Calculated properties

Na5Mn6As6 (Cmm2) / DFT-PBE / density ρ 4.23 g/cm3 / formation energy ΔE_cp relative to the most competing phases 25 meV per atom / cohesive energy (E_coh) 3.11 eV atom⁻¹ / density of states at the Fermi level 0.28 per eV per atom
Ag2CdGeS4 (Pmn21) / DFT-r2SCAN / density ρ 4.78 g/cm3 / formation energy ΔE_cp relative to the most competing phases -10 meV per atom / cohesive energy (E_coh) 3.26 eV atom⁻¹; vs lab value: density 4.8334 g/cm³ (orthorhombic, Pmn2_1, X-ray density)